{"formula": "gas-phase ligand-exchange reaction MoO2Br2 + SiH2I2 → MoO2BrI + SiH2BrI", "xc": "ωB97M-V//ωB97X-D3(BJ)", "remark": "not checked against measurements", "ΔrH(298 K) [kJ/mol]": -5.3, "ΔGr at 1 bar and 100 °C [kJ/mol]": -9.6, "ΔGr at 1 bar and 200 °C [kJ/mol]": -10.7, "ΔGr at 1 bar and 300 °C [kJ/mol]": -11.9, "ΔGr at 1 bar and 400 °C [kJ/mol]": -13.0}
{"formula": "single gas-phase pair of neutral C and Se atoms", "case": "spin treatment: unrestricted, state: lowest found", "xc": "scalar-relativistic r2SCAN", "expectation value of the total spin-squared operator S² at r = 0.125 Å": 2.00, "expectation value of the total spin-squared operator S² at r = 0.15 Å": 2.00, "expectation value of the total spin-squared operator S² at r = 0.2 Å": 2.00, "expectation value of the total spin-squared operator S² at r = 0.25 Å": 2.00, "expectation value of the total spin-squared operator S² at r = 0.3 Å": 2.01, "expectation value of the total spin-squared operator S² at r = 0.35 Å": 2.00}
{"formula": "(30-31) twin boundary in MoP with the WC structure", "xc": "DFT (r2SCAN)", "remark": "not checked against measurements", "ideal fracture energy referenced to plain, relaxed crystal surfaces [J m⁻²]": 3.06, "bulk W_sep on the GB planes [J m⁻²]": 4.56}
{"formula": "a-InZnO (In:Zn = 1:3)", "case": "O atom (bonded to 4 Zn; 3.34 Å from the defect) at an O vacancy (charge 0; the missing O was bonded to 2 In and 2 Zn; nearest metals Zn at 1.6 Å, Zn at 1.8 Å, In at 1.9 Å, In at 2.8 Å and Zn at 2.9 Å)", "xc": "DFT (r2SCAN)", "remark": "not checked against measurements; a learned potential made the glass; with the core hole its sign may differ", "O 1s binding energy shift in the initial-state approximation, relative to the O mean in the pristine film [eV]": 0.00, "initial-state O 1s core-level binding energy shift relative to the same atom in the defect-free structure [eV]": 0.03}
{"formula": "Al-terminated γ-TiAl(110) surface with adsorbed Al(CH3CH(CH2)CH3)2Cl", "xc": "r2SCAN+rVV10//rev-vdW-DF2", "remark": "the same calculation in rev-vdW-DF2 missed its lab check on binding energies; some starts fell apart, so it may be short-lived; the slab's lower magnetic state isn't used", "Gibbs free energy change on adsorption (harmonic) at 200 °C and 10 Pa [eV]": -0.20, "Gibbs free energy change on adsorption (harmonic) at 300 °C and 10 Pa [eV]": 0.10, "Gibbs free energy change on adsorption (harmonic) at 400 °C and 10 Pa [eV]": 0.40}
{"formula": "clean Ru(0001) vs. amorphous SiO2 with 4.1 OH/nm²", "case": "initial uptake of tricarbonyl(trimethylenemethane)ruthenium after the inhibitor 1,2,4-triazole (100 Pa; a layer with a one-molecule gap in each cell wherever it stays), partial pressure of the precursor: 10 Pa", "xc": "transition-state theory on rev-vdW-DF2//r2SCAN+rVV10 (no better than guessing on published processes)", "remark": "this method missed its lab check on sticking probabilities; first steps on ideal surfaces, not a film's selectivity; one patch of a glass that a learned potential made; the reference surface relaxed to a lower form; the slab has a lower form; this approach missed its lab check on selectivity; uptake on Ru(0001) is rough", "orders of magnitude by which uptake on Ru(0001) is faster than on SiO2 at 150 °C": 8.7}
{"formula": "gas-phase reaction Ru(C2H5)Cp(CO)2 + Si(NH2)4 → Ru(NHSi(NH2)3)(C2H5)(CO)2 + CpH", "case": "second reactant: a molecular model of an amino group; surface modeled: silicon nitride", "xc": "ωB97X-D3(BJ)", "Ru–C interatomic distance for the bond that reacts in the first reactant [Å]": 2.25, "Mayer bond order of the reacting Ru-C bond in the first reactant": 1.82, "q(Ru) (Hirshfeld, reactant 1) [e]": 0.33, "internuclear distance of the reacting H–N bond in the second reactant [Å]": 1.01, "Mayer bond index for the H-N bond that reacts in the second reactant": 0.95}
{"formula": "tungsten adatom defect on an unsupported 2H-WSe2 monolayer with 2% in-plane biaxial tensile strain", "xc": "hybrid DFT (HSE06)", "remark": "the same atoms are lower as another defect; not checked against measurements", "neutral defect formation energy referenced to bcc W [eV]": 6.00, "E^f(q = 0) at the W-rich limit [eV]": 6.00, "E^f(q = 0) at the Se-rich limit [eV]": 7.91}
{"formula": "C1 W1", "sg": "P-6m2", "case": "isolated [10-10] wire in vacuum, 0.65 nm in diameter,, longitudinal transport at 300 K, one 16-atom W8C8 unit per period", "xc": "PBEsol + non-self-consistent spin-orbit coupling on rescaled r2SCAN geometries", "remark": "not checked against measurements; functionals differ widely on its moments", "ballistic conductance at E − EF = -0.2 eV [G₀]": 1.76, "ballistic conductance at E − EF = -0.1 eV [G₀]": 0.443, "ballistic conductance at E − EF = +0.1 eV [G₀]": 0.595, "ballistic conductance at E − EF = +0.2 eV [G₀]": 1.83}
{"formula": "solid Pd(acac)2", "case": "molecular crystal, space group P21/c, 2 formula units per primitive cell", "xc": "r2SCAN-D4//rev-vdW-DF2", "remark": "the same calculation in rev-vdW-DF2 missed its lab check on differences between like compounds", "sublimation energy excluding zero-point and thermal contributions [kJ/mol]": 125.6, "enthalpy of sublimation at 298 K [kJ/mol]": 119.5, "D4 London dispersion contribution to the sublimation energy (no vibrations) [kJ/mol]": 69.7}
{"formula": "crystalline germanium (Fd-3m) with 2.0×10²⁰ cm⁻³ of antimony impurities occupying 0.463% of the lattice sites", "case": "periodically repeated neutral dopants, lattice constants fixed at the undoped r2SCAN values, no SOC, L-point conduction band edge", "xc": "TASK on r2SCAN geometries", "remark": "not checked against measurements", "energy of the Γ valley above the CBM (undoped) [eV]": -0.077, "Γ-valley energy relative to the conduction band edge (doped minus undoped) [eV]": 0.009, "EΔ − E_CBM (undoped, valley at k = 0.81 kX) [eV]": 0.439, "change from undoped to doped in the band-edge-referenced energy of the conduction valley 0.81 of the way from the zone centre to X [eV]": -0.009}
{"formula": "product complex of the gas-phase abstraction Ni(tmeda)Cl2 + OH → Ni(CH3N(CH3)CH2CHN(CH3)CH3)Cl2 + H2O", "case": "doublet; tmeda: tetramethylethylenediamine", "xc": "PBE0-D3(BJ)//ωB97X-D3(BJ) (ωB97X-V for some structures)", "remark": "not checked against measurements; spin-contaminated", "ΔH_298 with respect to the isolated reactants [kJ/mol]": -171.3}
{"formula": "reaction Pt(acac)2(g) + 3 SiH2I2(g) → PtSi(s) + 2 CH3C(O)CHCCH2(g) + 2 SiI2(g) + H2(g) + 2 H2O(g) + 2 HI(g)", "case": "acac: acetylacetonate", "xc": "r2SCAN+rVV10//rev-vdW-DF2", "remark": "this method missed its lab check, putting depositions too far uphill", "ΔEel for the reaction [eV]": 5.52, "Gibbs free energy of reaction at 200 °C and 1 bar partial pressure of each gas [eV]": 1.36, "Gibbs free energy of reaction at 300 °C and 1 bar partial pressure of each gas [eV]": 0.56, "Gibbs free energy of reaction at 400 °C and 1 bar partial pressure of each gas [eV]": -0.24}
{"formula": "low-density a-InGaZnO4 model with ρ = 5.24 g·cm⁻³", "case": "Zn atom (bonded to 3 O and 1 H; to 4 O without the defect; 1.73 Å from the defect) at an O vacancy holding one H (charge +1; as H on metal; the missing O was bonded to 1 In, 1 Ga and 1 Zn; nearest metals Ga at 1.6 Å, Zn at 2.1 Å, In at 2.5 Å, Zn at 3.0 Å and In at 3.6 Å)", "xc": "HSE06 on r2SCAN geometries", "remark": "such values missed their lab check; a learned potential made the glass", "C_Q(⁶⁷Zn) [MHz]": 32.8}
{"formula": "Si", "case": "gold interstitial defect (Au_i), total magnetic moment 1 μB for q = 0 and 0 μB for q = -1, metastable configuration at q = 0", "xc": "hybrid DFT (HSE06)", "remark": "one charge is never the lowest (negative U)", "mass-weighted lattice relaxation ΔQ between the 0 and -1 charge states [amu^½ Å]": 23.65, "maximum atomic displacement between charge states 0 and -1 [Å]": 1.58}
{"formula": "a 3-atom Rh cluster on bare TiN(100)", "case": "lowest heaped or upright form", "xc": "r2SCAN+rVV10", "r_min(Rh-Rh) within the cluster [Å]": 2.45, "closest contact with a surface N atom [Å]": 1.96, "overall charge state of the cluster from Bader charge analysis [e]": -1.03, "Hirshfeld net spin population N↑ − N↓ of the cluster [Bohr magnetons]": 1.4, "energy to detach the cluster from the support with its shape held frozen (positive if bound) [eV]": 6.52}